Simulation summary

Formula	Space group	System	Theory	Remark	Result
Sr2SnO	Cmcm	(150) surface	r²SCAN	-	specific surface energy 0.67 J m⁻²
In3W4Se11	P321, No. 150	-	HSE06	-	calculated direct band gap 1.59 eV; bandgap calculated with spin–orbit coupling (SOC) 1.44 eV
PtSc15Ge8Se32	C2/m, No. 12	-	r²SCANh	-	ρ 4.62 g cm⁻³; signed distance to the hull of all other phases (positive above) 126 meV atom⁻¹
Sr5LaV2O7N3	P21	(102) surface	r²SCAN	on (102), next to La, N and Sr	energy barrier for H2 dissociation from the molecularly adsorbed state (r²SCAN) 0.08 eV; H2 dissociated-state energy with the fragments next to each other (r2SCAN meta-GGA) -0.94 eV; r2SCAN saddle-point energy for H2 dissociation -0.07 eV
In4SbTe3	I4/mmm, No. 139	-	r²SCAN+rVV10	-	ρ 6.89 g cm⁻³; signed distance to the hull of all other phases (positive above) 42 meV atom⁻¹; cohesive energy (E_coh) 2.95 eV atom⁻¹; Fermi-level density of states 0.33 per eV per atom
PtVO4	I41md, No. 109	-	HSE06	-	calculated direct band gap 2.38 eV; bandgap calculated with spin–orbit coupling (SOC) 2.08 eV
Mn2Co3IrSi2	Pn-3m	-	r²SCAN	-	ρ 9.50 g cm⁻³; signed distance to the hull of all other phases (positive above) 33 meV atom⁻¹; cohesive energy (E_coh) 5.13 eV atom⁻¹; Fermi-level density of states 0.30 per eV per atom
YSnF7	P21	(001) surface, against: Si	band alignment (HSE06, as a correction to r²SCAN+rVV10)	-	electron barrier height Φe from Si at the most stable surface calculated with HSE06 -0.28 eV; VBO relative to Si (HSE06, lowest-energy facet, positive for a VBM below that of Si) 6.64 eV; lowest barrier to carrier injection from silicon with the HSE06 hybrid functional -0.28 eV
CsLiHfTe3	Cmcm, No. 63	-	r²SCAN+rVV10	-	shear modulus G 19 GPa; tensile modulus 46 GPa
PbTiO4	I41md, No. 109	-	the study of doping limits (r²SCAN, against HSE06's band edges)	-	n-type doping limit below the conduction band minimum 0.23 eV; p-type doping limit above the VBM 1.10 eV
HgTe	F-43m	(211) surface	r²SCAN+rVV10	-	specific surface energy 0.30 J m⁻²
ScZrPd	P4/nmm, No. 129	-	r²SCAN	-	bulk modulus B0 103 GPa